Simulation summary

Calculations on Na2NiP2 (Cmcm) with r2SCAN+rVV10 yield a net moment of 0.00 μB/atom. With r²SCAN, we obtain for La$_2$YbSi$_2$Te$_2$ (P$\bar{3}$m1) a net moment of 0.00 μB/atom. Calculations on KBH$_4$ (P6$_3$mc) with r²SCAN yield a net moment of 0.00 μB/atom. Calculations on Cs2NaAlSb2 (Ibam, no. 72) with r2SCAN+rVV10 yield a net moment of 0.00 μB/atom. With HSE06+D3, we obtain for Si$_3$H$_2$S (C2/m) a net moment of 0.00 μB/atom. With GGA-PBE, we obtain for LiCoP (P4/nmm) a net moment of 0.10 μB/atom. With r2SCAN+U, we obtain for Rb$_2$LiCoF$_6$ (Fm$\bar{3}$m) a net moment of 0.00 μB/atom. With GGA-PBEsol, we obtain for Na$_2$AuSn$_3$ (P6$_3$/mmc) a net moment of 0.00 μB/atom. With r²SCAN, we obtain for Sr$_3$Ta$_2$O$_8$ (Pm) a net moment of 0.00 μB/atom. Calculations on Hg$_3$As$_4$O$_{12}$ (P$\bar{3}$1m) with r2SCAN+rVV10 yield a net moment of 0.00 μB/atom. With r²SCAN, we obtain for LiFeP (P4/nmm) a net moment of 0.00 μB/atom. With GGA-PBEsol, we obtain for LaNi$_2$B$_2$C (I4/mmm) a net moment of 0.00 μB/atom.